{"formula": "Co8Cu", "sg": "I4/mmm", "case": "neutral Co vacancy (next to 11 Co and 1 Cu), 27-atom cell", "xc": "v2-sregTM", "density of states N(E) averaged over approximately E_F ± 0.4 eV [states/eV per atom]": 0.902, "near-E_F spin polarization [%]": -67.35, "net spin magnetisation per cell [μ_B]": 40.16, "largest on-site spin moment [μ_B]": 1.844}
{"formula": "orthorhombic Sr2Ag4SbAs3", "sg": "C222", "case": "point defect Sn(As) (8-fold site), 1 in 9", "xc": "BEEF-vdW", "density of states N(E) averaged over approximately E_F ± 0.4 eV [states/eV per atom]": 0.270}
{"formula": "C15 NbCr2", "case": "point defect Sn(Cr), 1 in 16", "xc": "HISS", "density of states N(E) averaged over approximately E_F ± 0.4 eV [states/eV per atom]": 0.510}
{"formula": "LiIrGa2", "sg": "Fm-3m", "xc": "DFT-LDA", "density of states N(E) averaged over approximately E_F ± 0.4 eV [states/eV per atom]": 0.411}
{"formula": "cubic Nb6MnAl", "sg": "Pm-3", "case": "point defect Co(Mn), 1 in 4", "xc": "DFT-LDA", "density of states N(E) averaged over approximately E_F ± 0.4 eV [states/eV per atom]": 0.840}
{"formula": "C15 NbCo2", "sg": "Fd-3m", "xc": "WC", "density of states N(E) averaged over approximately E_F ± 0.4 eV [states/eV per atom]": 1.542}
{"formula": "Co2PdNi5", "sg": "Pbam", "xc": "GGA-PBEsol", "density of states N(E) averaged over approximately E_F ± 0.4 eV [states/eV per atom]": 1.367, "near-E_F spin polarization [%]": -73.52, "largest on-site spin moment [μ_B]": 1.767}
{"formula": "tetragonal Ag4SnSe5", "sg": "I4/m", "case": "neutral point defect Se(Ag), 40-atom cell", "xc": "r2SCAN+SOC", "density of states N(E) averaged over approximately E_F ± 0.4 eV [states/eV per atom]": 0.402}
{"formula": "SrLa2Ag", "sg": "P4mm", "xc": "WC", "density of states N(E) averaged over approximately E_F ± 0.4 eV [states/eV per atom]": 1.234}
{"formula": "orthorhombic Co4AsSb3", "sg": "Pmm2", "case": "point defect P(As), 1 in 4", "xc": "HSE", "density of states N(E) averaged over approximately E_F ± 0.4 eV [states/eV per atom]": 0.462}
{"formula": "orthorhombic Pt2Pd4B", "sg": "Fddd", "case": "point defect Fe(Pd), 1 in 16", "xc": "BEEF-vdW", "density of states N(E) averaged over approximately E_F ± 0.4 eV [states/eV per atom]": 0.830, "near-E_F spin polarization [%]": -13.83, "net spin magnetisation per cell [μ_B]": 4.351, "largest on-site spin moment [μ_B]": 3.217}
{"formula": "orthorhombic La2Ni3IrSn4", "sg": "C222", "case": "point defect Pb(Sn) (site 2 of 3), 1 in 12", "xc": "optB88-vdW", "density of states N(E) averaged over approximately E_F ± 0.4 eV [states/eV per atom]": 0.666}
{"formula": "orthorhombic Si8C7Ge", "sg": "Pmm2", "case": "neutral point defect V(Si) (site 4 of 6), 32-atom cell", "xc": "PBEsol+D3(BJ)-ATM", "density of states N(E) averaged over approximately E_F ± 0.4 eV [states/eV per atom]": 0.163}
{"formula": "rhombohedral V2Ti2MoC5", "sg": "R3m", "xc": "GGA-PBEsol", "density of states N(E) averaged over approximately E_F ± 0.4 eV [states/eV per atom]": 0.445}
{"formula": "orthorhombic Pd3Bi", "sg": "Pmma", "xc": "r2SCAN+SOC", "density of states N(E) averaged over approximately E_F ± 0.4 eV [states/eV per atom]": 0.506}
{"formula": "monoclinic Sb4As2S3", "sg": "C2/m", "xc": "HLE17", "density of states N(E) averaged over approximately E_F ± 0.4 eV [states/eV per atom]": 0.120}